First-principles data

| formula | space group | method | result |
|---|---|---|---|
| NaBH4 | Pnma | r2SCAN meta-GGA | mean on site force constant (Na) 26 N/m; mean on site force constant (B) 502 N/m; mean on site force constant (H) 143 N/m |
| CdCsAsO4 | P2_1/m | r2SCAN meta-GGA | mean on site force constant (Cs) 36 N/m; mean on site force constant (Cd) 125 N/m; mean on site force constant (As) 769 N/m; mean on site force constant (O) 230 N/m |
| InSe3 | P1 | r2SCAN+rVV10 | mean on site force constant (In) 134 N/m; mean on site force constant (Se) 109 N/m |
| Li2SiF6 | P321 | r2SCAN meta-GGA | mean on site force constant (Li) 51 N/m; mean on site force constant (Si) 650 N/m; mean on site force constant (F) 190 N/m |
| Zr3SiO8 | I-42m | r2SCAN meta-GGA | mean on site force constant (Zr) 362 N/m; mean on site force constant (Si) 602 N/m; mean on site force constant (O) 258 N/m |
| KRb3Cs2I6 | C2/m | r2SCAN+rVV10 | mean on site force constant (Cs) 29 N/m; mean on site force constant (Rb) 25 N/m; mean on site force constant (K) 18 N/m; mean on site force constant (I) 25 N/m |
| antifluorite Mg2Ge | Fm-3m | r2SCAN meta-GGA | mean on site force constant (Mg) 73 N/m; mean on site force constant (Ge) 111 N/m |
| TiAlY3S7 | P6_3 | r2SCAN meta-GGA | mean on site force constant (Y) 107 N/m; mean on site force constant (Al) 217 N/m; mean on site force constant (Ti) 152 N/m; mean on site force constant (S) 126 N/m |
| IrBiAc2O8 | P-1 | r2SCAN meta-GGA | mean on site force constant (Bi) 392 N/m; mean on site force constant (Ac) 174 N/m; mean on site force constant (Ir) 712 N/m; mean on site force constant (O) 174 N/m |
| CuCa2F6 | Cmce | r2SCAN meta-GGA | mean on site force constant (Ca) 140 N/m; mean on site force constant (Cu) 263 N/m; mean on site force constant (F) 106 N/m |
| BaAg2SnTeS3 | P1 | r2SCAN+rVV10 | mean on site force constant (Ag) 52 N/m; mean on site force constant (Ba) 54 N/m; mean on site force constant (Sn) 215 N/m; mean on site force constant (Te) 105 N/m; mean on site force constant (S) 104 N/m |
| NaCu3Ru4O12 | Im-3 | r2SCAN meta-GGA | mean on site force constant (Na) 35 N/m; mean on site force constant (Cu) 269 N/m; mean on site force constant (Ru) 423 N/m; mean on site force constant (O) 210 N/m |